Relaxed structures from a DFT study of interstitial C near the interface of amorphous Al2O3 on amorphous InGaZn4O7

They can include metastable forms and reference structures, such as a clean host or a free molecule. Learned potentials proposed many of the starting structures, and made any amorphous part.

A periodic cell (Al104CGa22In22O310Zn88, charge +1, net moment 1 μB), relaxed in HSE06:
547
Lattice="11 11 0 -11 11 0 0 0 25.5228" pbc="T T T"
Zn 0.48 1.15 0.031
Zn 2.468 6.766 -0.001
O 2.243 11.314 0.032
Zn 3.585 15.43 0.009
Zn 3.983 4.391 0.141
Zn 0.498 12.15 0.108
Al 3.648 12.366 0.051
Al -7.266 12.477 0.082
O -2.378 7.793 0.158
O -8.652 11.456 0.155
O 5.54 14.908 0.157
Al -0.277 4.572 0.326
O -2.233 19.06 0.302
Zn -0.396 7.919 0.45
Zn -5.894 8.679 0.377
Zn 5.152 8.671 0.375
Al -0.179 15.376 0.395
Zn 2.187 18.064 0.413
O -3.965 9.758 0.547
Ga -4.306 11.538 0.48
Ga 6.634 11.521 0.507
In -3.394 5.845 0.646
O 6.918 9.736 0.596
O 3.264 8.788 0.682
O -5.205 15.265 0.694
O -7.786 8.89 0.797
In -3.489 16.457 0.856
Zn -0.699 18.288 1.026
O 3.086 5.649 1.366
O -4.966 7.249 1.377
O 6.074 7.204 1.393
Zn -2.321 13.323 1.369
Zn 8.664 13.258 1.411
O 3.055 16.678 1.371
O 4.014 12.869 1.697
O -6.928 12.982 1.736
O -0.545 1.535 1.81
O -0.519 12.517 1.79
O -3.18 3.935 2.038
O -0.1 4.512 2.109
O 0.841 7.641 2.101
In 7.776 8.386 2.13
In -3.212 8.466 2.09
O -4.062 12.33 2.102
O 6.895 12.349 2.112
O 0.103 15.373 2.146
In 5.777 14.209 2.249
O 0.96 18.522 2.16
Zn -6.471 6.528 2.354
Zn 4.541 6.497 2.391
O -3.067 14.844 2.379
O -2.203 17.46 2.352
Zn 1.422 5.762 2.466
O -2.433 6.546 2.507
Zn 2.418 8.841 2.506
In -5.175 14.192 2.489
Zn 1.53 16.615 2.64
Zn -8.509 8.949 2.668
Zn -0.255 10.871 2.756
Zn 10.735 10.885 2.767
O -1.427 9.339 2.958
O 1.74 10.643 3.011
Ga 3.111 11.935 3.031
Ga -7.902 12.013 3.009
O -1.385 20.289 2.993
Zn 0.364 2.807 3.102
O -9.283 10.699 3.068
Zn 0.384 13.704 3.206
O 4.94 15.882 3.284
O 4.857 4.912 3.468
In -2.036 4.822 3.605
Zn -0.43 7.729 3.596
O -7.126 7.906 3.631
O 3.824 7.924 3.598
O 7.011 9.517 3.649
O -3.986 9.578 3.638
Zn -0.293 18.788 3.706
O 2.202 2.469 3.792
O -6.576 11.042 3.815
Zn -4.624 11.593 3.845
O 2.252 13.393 3.837
In -1.921 15.853 3.775
O 4.457 11.008 3.85
Zn 6.349 11.643 3.872
O 1.941 5.516 4.411
O 5.569 13.55 4.368
Zn -5.62 8.902 4.464
Zn 5.29 8.964 4.458
O -5.343 13.482 4.456
O 2.138 16.435 4.491
Ga -2.295 10.01 4.604
Ga 8.684 9.976 4.591
In 3.566 14.791 4.636
O -0.759 3.405 4.665
In 3.37 3.922 4.708
Zn -5.182 5.723 4.822
O 10.301 11.138 4.786
O -0.664 11.174 4.751
O -0.684 14.353 4.771
O 0.962 8.414 4.923
O -0.765 17.267 4.921
O -1.04 6.334 4.98
Zn -5.253 16.732 4.967
O 1.079 19.429 4.972
Zn 2.643 7.345 5.069
Zn -9.899 10.391 5.133
Zn 1.113 10.366 5.061
Zn 2.735 18.291 5.123
O -3.372 5.001 5.28
O -3.26 11.407 5.38
O 7.7 11.381 5.356
O -3.335 16.182 5.351
O -4.597 7.366 5.571
O 6.277 7.42 5.65
In 0.381 4.863 5.706
Zn -6.699 11.468 5.71
Zn 4.267 11.488 5.74
O -1.996 19.538 5.715
O -2.027 8.645 5.81
In 0.541 15.809 5.755
Ga -2.82 6.863 5.903
Zn 9.453 12.531 5.93
Zn -1.535 12.567 5.922
Ga -2.972 17.947 6.036
O 4.714 15.65 6.086
O -5.867 9.745 6.184
O 5.085 9.772 6.217
O -8.553 11.228 6.241
O 2.415 11.204 6.22
In 6.495 14.24 6.196
O -6.348 15.581 6.165
In -4.548 14.197 6.253
O 1.821 3.606 6.648
In -0.216 7.988 6.641
In -0.2 18.916 6.646
O 1.9 14.552 6.721
O -7.689 7.724 6.902
O 3.257 7.729 6.862
Zn -4.326 10.8 6.917
Zn 6.641 10.813 6.924
Zn 1.544 1.674 7.037
O 5.393 12.472 7.032
O -5.598 12.43 7.057
Zn 1.533 12.646 7.056
O 8.213 13.43 7.145
O -2.786 13.464 7.158
Zn -5.626 8.159 7.269
Zn 5.293 8.184 7.309
O 0.57 6.164 7.404
Zn -8.231 9.578 7.467
Zn 2.762 9.591 7.469
O 0.611 17.138 7.454
O -0.272 1.474 7.598
O -0.282 12.462 7.615
O 0.765 20.415 7.605
O -2.239 6.904 7.735
O 0.785 9.4 7.673
O -2.229 17.964 7.777
Zn 4.707 5.112 8.037
Zn 4.716 16.12 7.972
O -4.716 15.042 8.246
O 6.284 15.039 8.207
Zn 2.323 6.81 8.254
Zn 2.373 17.785 8.278
Zn -1.285 2.86 8.549
Ga 1.975 3.85 8.512
O -4.228 9.626 8.457
O 6.779 9.633 8.452
O -5.374 6.755 8.555
O 5.618 6.76 8.568
Zn -6.758 12.169 8.584
Zn 4.256 12.176 8.589
Zn -1.278 13.86 8.555
Ga 2.015 14.816 8.571
Zn 0.045 10.842 8.687
Zn 0.056 21.843 8.658
Zn -3.677 5.637 8.845
Zn -3.982 13.348 8.828
Zn 7.004 13.359 8.809
Zn -0.748 5.732 8.941
O -7.149 10.292 8.937
O 3.862 10.289 8.94
O -8.42 13.145 8.902
O 2.584 13.099 8.944
Zn -3.671 16.631 8.899
Zn -0.709 16.712 8.981
O 3.112 5.127 9.134
In -2.646 8.512 9.143
O 3.16 16.108 9.142
In 8.344 8.536 9.215
O -2.198 4.472 9.346
O 0.402 4.015 9.409
O 0.432 15 9.45
O -2.177 15.473 9.357
O -1.497 10.133 9.729
O 9.525 10.152 9.723
O 2.41 7.711 9.905
O -5.311 12.401 9.945
O 2.402 18.716 9.908
O 5.698 12.404 9.95
Zn -5.284 10.238 10.103
Zn 5.702 10.242 10.097
O -2.42 13.04 10.091
O 8.57 13.05 10.086
O -0.535 7.126 10.269
O -9.81 10.988 10.27
O 1.184 10.97 10.296
O -0.534 18.125 10.29
O -3.449 7.103 10.424
Zn -5.461 7.286 10.412
Zn 5.527 7.285 10.422
O -3.457 18.085 10.45
In -8.14 9.616 10.699
In 2.854 9.613 10.705
Ga 8.57 11.387 10.839
Ga -2.429 11.376 10.857
In -8.838 12.707 10.984
In 2.154 12.69 11.016
Ga -2.579 3.693 11.103
Ga 1.096 7.268 11.072
Ga -2.561 14.671 11.118
Ga 1.102 18.266 11.086
Zn 3.463 5.115 11.223
Zn 3.478 16.116 11.239
O -6.226 8.852 11.261
O 4.772 8.851 11.267
Zn 0.397 4.403 11.372
Zn -0.207 9.983 11.423
O -3.83 10.409 11.401
O 7.198 10.357 11.351
Ga -5.581 13.468 11.397
Ga 5.407 13.476 11.403
O -4.382 14.891 11.356
O 6.604 14.9 11.363
Zn 0.422 15.393 11.411
Zn -0.19 21.014 11.411
O -7.277 14.191 11.553
O 3.712 14.191 11.554
Zn -2.005 6.965 11.73
Zn -1.995 17.939 11.746
O -1.403 4.944 11.846
O -7.519 11.32 11.83
O 3.491 11.314 11.841
O -1.391 15.925 11.858
O 4.94 6.136 11.954
O -6.055 6.155 11.956
O 1.195 19.827 12.049
O 1.699 5.766 12.058
O 1.194 8.809 12.062
O 1.71 16.77 12.071
O 0.729 2.663 12.155
O -1.202 11.428 12.203
O 9.779 11.43 12.204
O 0.74 13.654 12.189
O -1.605 8.649 12.672
O -1.608 19.635 12.671
Zn -4.536 5.308 12.779
Zn -4.529 16.295 12.771
O -2.55 2.651 12.887
O -2.549 13.621 12.888
Zn 4.721 7.839 12.986
Zn -6.281 7.855 12.992
Zn -3.267 9.58 13.045
Zn 7.75 9.582 13.023
Ga -0.821 1.998 13.13
O -5.38 12.63 13.139
O 5.636 12.629 13.136
Ga -0.811 12.982 13.153
Al -6.888 11.525 13.43
Al 4.127 11.539 13.437
O -3.018 6.235 13.628
O -3.009 17.215 13.633
Zn 0.012 8.583 13.705
Zn 0.019 19.571 13.682
Zn -1.35 5.293 13.794
Zn -1.336 16.269 13.805
O 2.996 7.535 13.88
O 2.994 18.532 13.896
Al 1.995 6.074 14.003
Zn -6.71 14.257 13.992
Al 1.987 17.074 14.042
Zn 1.565 2.684 14.129
O -4.679 8.328 14.13
O 6.325 8.289 14.132
Ga -3.894 13.411 14.109
Ga 7.096 13.453 14.103
Zn 4.282 14.282 14.065
O 2.72 4.436 14.216
O 0.219 6.664 14.238
Zn 1.571 13.672 14.175
O 0.202 17.662 14.222
O 4.218 9.978 14.345
O -7.817 12.655 14.301
O 3.206 12.663 14.321
O -4.823 15.061 14.33
O 6.153 15.084 14.343
O 2.699 15.437 14.256
O 0.183 1.26 14.427
O -0.481 3.741 14.382
O -6.787 9.981 14.357
O 0.201 12.235 14.442
O -0.499 14.698 14.391
O -3.812 10.637 14.628
O 7.189 10.619 14.6
O 1.224 20.619 14.839
Al 2.843 8.918 14.945
O 1.225 9.623 14.871
Al -3.46 7.306 14.984
Al -8.157 8.915 14.959
Al -3.42 18.306 14.973
Al 5.779 9.737 15.242
Al -5.224 9.753 15.279
Al -10.66 10.987 15.531
Al 0.349 10.997 15.589
O -3.237 12.889 15.769
O 7.763 12.891 15.751
O -1.942 18.806 15.841
O -1.991 7.812 15.851
O 9.684 10.415 15.929
O 4.375 5.699 15.977
O 1.84 6.015 15.983
O -1.313 10.421 15.979
Al -2.898 11.186 15.992
Al 8.104 11.186 15.955
Al -5.13 15.727 16.039
O 4.297 16.71 16.044
O 1.771 17.015 16.002
Al 0.133 17.709 16.045
Al -0.258 3.777 16.095
Al 2.968 4.423 16.098
Al 0.193 6.7 16.053
O -6.447 14.241 16.124
Al -0.288 14.752 16.106
Al 5.851 15.794 16.064
O 1.476 3.25 16.228
O -4.249 6.393 16.238
O 4.562 14.275 16.169
Al 2.919 15.463 16.166
O 1.457 14.273 16.269
O -4.069 17.33 16.301
O -0.973 16.402 16.529
O -0.893 5.421 16.601
O -7.841 8.417 16.609
O 3.168 8.383 16.587
O -5.71 11.149 16.57
O 5.302 11.161 16.55
O -4.63 8.925 16.742
O 6.365 8.887 16.689
Al -1.277 19.97 16.947
O -3.627 4.174 16.977
Al -1.305 8.95 16.966
O -3.681 15.112 17.001
O 0.299 8.18 17.059
O -10.148 11.494 17.055
O 0.886 11.55 17.087
Al -6.218 12.769 17.063
Al 4.81 12.796 17.081
O 0.31 19.184 17.074
O -1.189 2.892 17.222
O -1.172 13.812 17.23
Al 3.475 6.503 17.329
Al -2.584 16.423 17.406
Al 3.472 17.505 17.447
Al 1.573 1.961 17.463
Al -2.459 5.367 17.548
Al 1.586 13.021 17.533
Al -3.075 13.507 17.544
Al 7.936 13.546 17.497
O 7.716 11.011 17.696
O -3.309 11.079 17.742
Al -4.62 7.464 17.81
Al 6.409 7.485 17.812
Al 1.884 8.622 17.82
Al 1.895 19.665 17.834
O 3.064 4.722 17.88
O -7.766 12.513 17.903
O 3.263 12.562 17.928
Al -4.96 10.272 18.015
Al 6.063 10.263 17.951
O 3.012 15.751 17.96
O -4.926 13.347 18.194
O 6.132 13.345 18.189
O 5.02 6.54 18.39
O -6.015 6.569 18.469
O -3.242 6.602 18.558
O 2.384 7.15 18.584
O -3.206 17.645 18.631
O -1.591 20.377 18.642
O -1.576 9.447 18.657
O 2.392 18.235 18.672
O 1.031 2.914 18.841
O 2.216 10.018 18.785
O -8.826 10.046 18.856
O 1.059 13.959 18.93
O 5.93 8.831 19.04
O 8.765 12.899 19.048
O -1.873 15.557 18.958
Al -0.842 3.061 19.091
O -1.853 4.577 19.116
O -5.101 8.844 19.104
O -2.238 12.916 19.122
Al -0.824 14.075 19.073
Al 8.904 11.136 19.198
Al -2.103 11.151 19.235
Al 3.294 11.341 19.195
Al 2.374 4.124 19.34
O 5.047 11.118 19.317
Al -7.726 11.366 19.264
O -5.962 11.183 19.37
Al 2.439 15.21 19.512
Al -5.49 14.053 19.667
Al 5.7 14.158 19.673
Al 5.088 6.011 20.048
O 0.681 8.388 20.027
Al -1.043 8.524 20.048
O -7.253 14.08 20.041
Al -2.594 16.691 20.035
Al -1.081 19.426 20.026
O -4.593 4.741 20.061
O 1.105 5.204 20.076
Al -2.854 5.638 20.149
Al -5.867 5.973 20.123
O 3.909 14.17 20.121
O 1.1 16.335 20.099
O 0.648 19.443 20.178
Al 1.97 6.915 20.279
O -0.31 11.246 20.266
O 10.552 11.179 20.266
O -4.791 15.629 20.266
Al -9.9 10.149 20.405
Al 1.193 10.099 20.369
Al 1.975 18 20.38
O -1.744 7.036 20.47
Al 4.925 8.76 20.486
O 7.7 10.906 20.492
O -1.316 17.779 20.545
O 3.486 5.705 20.619
Al -6.039 8.694 20.605
O -3.287 10.824 20.55
O 2.437 11.4 20.733
O 3.513 16.637 20.698
Al 6.066 11.404 20.835
O -8.675 11.463 20.783
O -0.424 2.937 20.93
O 3.216 8.433 20.895
Al -4.924 11.41 20.933
O -0.505 14.091 20.937
O -7.774 8.391 21.047
O 5.907 13.131 21.095
O -5.206 13.155 21.146
O -5.234 7.206 21.238
O 5.762 7.276 21.158
O -2.057 19.918 21.44
Al 0.586 4.267 21.453
Al 0.458 15.466 21.462
O -1.468 9.219 21.638
O 5.292 10.01 21.638
Al -0.26 12.472 21.615
Al -0.238 1.346 21.707
O -5.774 10.042 21.681
Al -6.987 13.725 21.833
Al 4.312 13.675 21.826
O -2.936 16.514 21.78
O -2.655 5.558 22.026
O 2.231 3.724 22.106
O 1.714 6.7 22.08
Al 8.36 10.5 22.121
O 2.054 14.827 22.072
Al -2.036 7.314 22.192
Al -2.593 10.514 22.206
Al -4.497 15.465 22.182
O 1.765 17.694 22.21
Al -1.913 18.255 22.18
O 1.086 9.862 22.301
O 0.774 21.156 22.328
Al 3.252 5.438 22.463
Al 2.389 11.293 22.507
O -1.742 12.125 22.496
O 9.229 12.095 22.526
O -6.268 15.231 22.495
Al 3.212 16.385 22.548
Al 2.718 8.241 22.636
Al -8.704 11.344 22.578
O -7.115 12.199 22.741
O 3.984 12.166 22.683
Al -8.115 8.12 22.823
O 4.684 15.127 22.817
O -0.233 4.804 22.936
O -4.18 11.401 22.905
O 6.819 11.369 22.928
O 1.096 12.529 22.864
O -0.429 16.025 22.941
O 1.069 1.635 23.013
Al 5.701 7.422 22.952
O -3.416 7.976 23.01
O 4.02 7.024 23.134
Al -5.092 7.278 23.116
O -3.32 14.422 23.087
O -6.872 6.889 23.247
Al -2.056 4.592 23.334
O -0.641 7.503 23.283
Al 5.077 10.645 23.346
O -0.57 18.636 23.281
Al -0.383 9.31 23.35
Al -5.966 10.63 23.392
O 7.544 14.385 23.4
O -7.83 9.918 23.51
O 3.285 9.898 23.481
Al -3.096 12.72 23.476
Al 7.895 12.663 23.534
O -3.251 18.409 23.482
Al 0.73 6.365 23.605
Al -2.081 15.637 23.617
O -4.689 16.795 23.611
Al -0.314 20.392 23.607
O 8.912 9.857 23.734
Al 1.719 14.186 23.749
Al 0.736 17.418 23.715
Al 1.753 3.319 23.884
O -2.041 9.976 23.868
O 2.289 5.186 24.041
O 5.904 8.907 23.981
Al 6.035 15.251 23.995
O -5.292 8.937 24.081
O 2.225 16.106 24.116
C -3.462 17.146 24.054
O -4.482 5.915 24.204
O 1.812 7.949 24.181
O 1.766 19.018 24.306
Al -3.274 8.913 24.556
Al 7.768 8.929 24.688
O 3.121 13.74 24.705
O -7.746 13.898 24.746
Al 2.145 9.591 25.008
O 5.07 11.447 25.039
O 0.481 14.026 25.021
O -1.899 4.728 25.107
O 0.299 9.685 25.054
Al -8.84 9.757 25.104
O -5.901 11.494 25.052
O 0.376 21.107 25.065
O 0.497 3.147 25.155
O 8.037 12.422 25.25
O -3.005 12.558 25.198
O 0.365 6.146 25.394
O -1.858 15.284 25.377
O 0.261 17.027 25.44
